According to ωB97M-V/SMD//B3LYP-D4, the aqueous reaction of water with the GaAs model cluster Ga(OH)<sub>2</sub>(H<sub>2</sub>O)-AsH<sub>2</sub> that breaks the Ga–As bond (no further explicit waters, etchant at 1 mol/L, hydrolysis) (remark: this method missed its lab check; the change with temperature is unreliable; the metal has fewer neighbors than in many solids, so may react far more easily than its film; the metal may hold too few waters; ωB97M-V's barriers on metals are below measured ones) has an activation free energy at 80 °C (largest rise from the reactants or any earlier minimum) of 104.1 kJ mol⁻¹, a log10(k<sub>Eyring</sub>/s⁻¹) per bond at 80 °C in pure water of -2.5, an activation free energy at 160 °C (largest rise from the reactants or any earlier minimum) of 112.7 kJ mol⁻¹ and a log10(k<sub>Eyring</sub>/s⁻¹) per bond at 160 °C in pure water of -0.6.

At the HSE06 level, CaPtCd [Pnma] (r2SCAN structure, axes b < a < c) shows a product of bulk resistivity and electron mean free path for current along a, with constant mean free path of 18.4 ×10⁻¹⁶ Ω m², a product of bulk resistivity and electron mean free path for current along b, with constant mean free path of 16.4 ×10⁻¹⁶ Ω m², a resistivity–mean free path product for transport along c, constant-λ approximation of 15.7 ×10⁻¹⁶ Ω m² and a resistivity scaling figure of merit ρλ (constant-λ approximation, from orientation-averaged σ) of 16.8 ×10⁻¹⁶ Ω m².

According to r²SCAN + T-matrix and Boltzmann transport, Cu<sub>i</sub> in rock-salt magnesium oxide (1×10²⁰ cm⁻³ of defects in the +1 charge state, neglecting phonon-carrier scattering) (remark: this method missed its lab check on dopants that give free carriers; the defect's scattering is probably a little low; may not be converged in the phonon mesh; rough, as an atom is too loosely held to be harmonic) has a reduction in lattice thermal conductivity at room temperature of 38 % and an excess thermal resistivity at room temperature of 11 m K/kW.

According to LAK on r²SCAN geometries, an O atom (bonded to 2 In and 1 Ga at 1.83 to 2.17 Å) in amorphous In-Ga-Zn oxide (In:Ga:Zn = 2:2:1) (defect-free, quenched sample 6) (remark: such values missed their lab check; a learned potential made the glass) has a ¹⁷O C_Q of 4.54 MHz.

At the DD-r²SCAN level, interstitial Ta in monoclinic HfO2 [P21/c] (net spin 1 μB at charge +2 and 0 μB at charge +1) (remark: the host also self-traps holes; such values missed their lab check) shows a vertical photoluminescence energy for hole capture at charge +1 of 3.89 eV and an optical ionization energy (vertical) for hole detrapping from charge +2 of 5.45 eV.

At the ωB97M-V/SMD//B3LYP-D4 level, the first transition state in the aqueous cleavage of the Si-N bond of Si(NH2)2F-NHSiH3 (a cluster model of silicon nitride) by HO2⁻ (keeping its O-O bond) (3 further explicit waters, etchant at 1 mol/L, associative path; at this point: Si-O forms) shows a Wiberg bond index of the Si–N bond to the leaving group of 0.78, an IAO charge on the central Si atom of 1.84 e, an IAO atomic charge on the departing N atom of -1.19 e and a Wiberg index for the partially formed Si-O bond of 0.08.

At the ωB97X-D3(BJ) level, gaseous SiF3(OiPr)⁺ (doublet, cation of: trifluoro(isopropoxy)silane) shows a zero-point energy correction of 2.880 eV.

At the r²SCAN on HSE06 geometries level, Mn on Ga's site in wurtzite GaN [P63mc] (charge -1, spin 5/2, about C3v symmetry, nucleus: N with 3 Ga at 1.90 to 1.91 Å and 1 Mn at 2.07 Å, 2.07 Å from the atom with the most spin, mean of 3 alike) shows a C<sub>Q</sub>(¹⁴N) of -1.50 MHz and a spin-up minus spin-down electron count in the atom's Voronoi cell of 0.077 electrons.

At the ωB97M-V/SMD//B3LYP-D4 level, the first transition state for In–P bond cleavage in In(OH)<sub>2</sub>(H<sub>2</sub>O)-PH<sub>2</sub> (InP cluster model) by HCl in water (3 further explicit waters, etchant at 1 mol/L, its parts already together, a path on which the metal first binds the new group; at this point: In-Cl forms) shows a Wiberg bond index of the In–P bond to the leaving group of 0.96, an IAO charge on the central In atom of 1.30 e, an IAO atomic charge on the departing P atom of -0.21 e and a Wiberg index for the partially formed In-Cl bond of 0.24.

According to r²SCAN, N_O in amorphous In-Ga-Zn-O (In:Ga:Zn = 1:3:2) (charge -1, as a nitride ion, with N bonded to Ga at 1.86 Å, Ga at 1.86 Å, Ga at 2.02 Å, In at 2.19 Å) (remark: a learned potential made the glass) has a highest harmonic vibrational frequency of the defect atoms (host fixed) of 823 1/cm and a net atomic charge of that N from Bader analysis of -1.63 e.

At the B3LYP-D4/C-PCM with no outer waters level, aqueous [MoO2F2(OH)2]³⁻ (distorted octahedral, doublet) shows a bond length r(O-H) at the H bearing the most positive charge of 0.969 Å, a vibrational ZPE of 87.5 kJ mol⁻¹ and a Mo coordination number of 6.

At the PBEsol ΔSCF on r²SCAN+rVV10 geometries level, an O atom (bonded to C, and to Ru of the surface; one of 2 alike) of intact adsorbed RuCpEt(CO)2 on (2×2)-O/Ru(0001) (0.25 ML, hcp hollow) (at a coverage of 0.99/nm²) (remark: its lab check passed, but had no case like this; at best metastable, as a reacted form is lower) shows an O 1s binding energy (referenced to the Fermi level, calibrated to one measured line) of 531.27 eV.

According to RPBE//r²SCAN+rVV10, the etch step *In + *OH + HF(g) + HF(g) → *In-F + HF(g) + H2O(g) (HF turning OH into H2O, with a second HF as the proton's relay, with its F going to In) on a-InGaZnO<sub>4</sub> with 6.9 OH/nm² (1.16 nm² supercell) (remark: not checked against measurements; a higher saddle may lie on the way; one patch of a glass that a learned potential made; the saddle covers only a later part of the step; the surface is metastable, as it has a lower form) has an activation barrier relative to the initial state of 0.13 eV, a transition-state energy relative to the separated reactants of -1.34 eV and an overall barrier including desorption (largest rise from any state to a later one) of 0.85 eV.

At the rev-vdW-DF2 level, the band of the N-H stretch of weakly hydrogen-bonded NH bonded to two Si (one mode per cell) at the reacting site after the step N-H* + SiH2I2 → N-SiH2I* + HI on (0001) face of beta-Si<sub>3</sub>N<sub>4</sub> carrying 6.0 NH<sub>2</sub> sites and 6.0 NH sites per nm² (1.5 nm² surface cell) (remark: the product may have lower forms) shows an average length of the stretching bonds of 1.027 Å.

According to RPBE on rescaled r²SCAN geometries, B diffusing interstitially in iridium [Fm-3m, cubic] (remark: the same calculation in r2SCAN missed its lab check on diffusivities) has a migration barrier for 3D diffusion without ZPE correction of 2.22 eV and an E<sub>m</sub> for 3D diffusion (incl. r2SCAN ZPE) of 2.20 eV.

According to r²SCAN-D4//rev-vdW-DF2, bulk solid Ti(C<sub>12</sub>H<sub>23</sub>P)<sub>2</sub>Cl<sub>4</sub> (C<sub>12</sub>H<sub>23</sub>P structure in SMILES: C<sub>1</sub>CCC(PC<sub>2</sub>CCCCC<sub>2</sub>)CC<sub>1</sub>) (crystalline molecular solid, P21/c symmetry, primitive-cell Z = 2) (remark: the same calculation in rev-vdW-DF2 missed its lab check on differences between like compounds) has a static sublimation energy without vibrational contributions of 178.6 kJ mol⁻¹, a Δ<sub>sub</sub>H at 298 K (approximated by static Δ<sub>sub</sub>E − 2RT) of 173.7 kJ mol⁻¹ and a D4 London dispersion contribution to the sublimation energy (no vibrations) of 120.7 kJ mol⁻¹.

At the ωB97X-D3(BJ) level, the gas-phase TS for protolytic formation of SiHI(CH<sub>3</sub>)<sub>2</sub> from SiH(CH<sub>3</sub>)<sub>3</sub> and HI with release of CH<sub>4</sub> (on the singlet potential energy surface) shows a H···C separation in the nascent bond of 1.23 Å and a Mayer bond order (MBO) of the H–C bond being formed of 0.52.

At the PBE0-D3(BJ)//ωB97X-D3(BJ) level, the gas-phase dissociative electron attachment e⁻ + AsH2(NEt2) → AsH(NEt2) + H⁻ (remark: not checked against measurements) shows a 0 K thermochemical limit for the reaction of 2.11 eV.

According to r²SCAN-D4/SMD//B3LYP-D4, the aqueous reaction HF + [Si(OH)(BH3)(SiH3)2]⁻ → [SiF(OH)(BH3)(SiH3)]⁻ + SiH4 (undissociated molecules at 1 mol/L in pure water, no explicit solvent) (remark: ωB97M-V favors borates' fluorination far too much, to judge by measurements; the continuum hydrates HF too weakly; continuum solvation is poor at so high a charge) has a ΔG<sub>rxn</sub> at 25 °C of -140.4 kJ mol⁻¹.

At the optB88-vdW on rev-vdW-DF2 geometries level, an ordered monolayer of the thiol C12H26S (R-SH → RS* + ½ H2, R = dodecyl) on clean Mo(110) single-crystal surface (1-molecule cell, 4.77 molecules/nm²) (remark: not checked against measurements; noisy by about 0.05 eV) shows a substrate workfunction (WF) before SAM deposition of 4.85 eV.

At the HSE06+D3(BJ) level, a non-bridging O bonded to one Al near the a-Al<sub>2</sub>O<sub>3</sub>/1L WSe<sub>2</sub> interface (in the amorphous Al<sub>2</sub>O<sub>3</sub>, 1.0 Å away from interface 2) (remark: one site in one model; a metastable level; not converged with the cell's size; this method missed its lab check) shows a (+1/0) charge transition level above the VBM of monolayer WSe<sub>2</sub> of 0.03 eV, a transition level below conduction band of monolayer WSe2 (+1/0) of 1.72 eV, a thermodynamic transition level ε(+1/0) relative to the valence band maximum of amorphous Al<sub>2</sub>O<sub>3</sub> of 2.25 eV and an energy from the +1/0 transition level up to the amorphous Al<sub>2</sub>O<sub>3</sub> CBM of 3.19 eV.

According to HSE06, a Si atom (bonded to 3 N at 1.63 to 1.85 Å and 1 O at 1.69 Å; 1.6 Å from the defect's centre; 4.0 Å into the amorphous Si2N2O from the interface) at an N dangling bond (backed by two Si) (charge -1; 4.5 Å into the amorphous Si2N2O from the interface) in a stack of Si<sub>2</sub>N<sub>2</sub>O/Si(001) interface (remark: one small model of the interface) has a silicon partial atomic charge (IAO scheme, ground state) of 1.52 e.

At the HSE06 on r²SCAN geometries level, an In atom (bonded to 5 O; to 6 O without the defect; 3.89 Å from the defect) at an O vacancy holding one H (charge +1; as H on metal; the missing O was bonded to 4 In; nearest metals In at 2.1 Å, In at 2.2 Å, In at 2.6 Å, In at 3.0 Å and In at 3.5 Å) in amorphous indium zinc oxide with an atomic In:Zn ratio of 2:1 (remark: such values missed their lab check, which had only other elements; a learned potential made the glass) shows a ¹¹⁵In NQCC (C_Q) of 221 MHz.

According to rev-vdW-DF2, the formation of surface-bound Al(Me-amd) and CH<sub>3</sub>CH(CH<sub>2</sub>)CH<sub>3</sub> species from adsorbed Al(CH<sub>3</sub>CH(CH<sub>2</sub>)CH<sub>3</sub>)(Me-amd) on the Al/Ni-terminated NiAl(110) facet (Me-amd: N,N'-dimethylacetamidinate) (remark: this method missed its lab check) has a forward activation barrier from the adsorbed reactant of 0.86 eV.